Calculations on the reaction GeCl4(g) → GeCl3* + Cl* (dissociative adsorption; GeCl3 goes to the Sn atom and Cl to the Ge atom) at neighbouring atoms of two dimers in one row (bare Ge and bare Sn) on hydrogen-passivated (2×1) reconstruction of the germanium (001) surface, outside the reaction site (2.56 nm² cell) with r2SCAN+rVV10 yield a Ge-Sn distance at the transition state (a bond that the reaction forms) of 3.53 Å, a Cl-Ge distance at the transition state (a bond that the reaction forms) of 2.62 Å, a Ge-Cl distance at the transition state (a bond that the reaction breaks) of 2.24 Å and a lower bound on the transition state's imaginary frequency of 103 cm-1.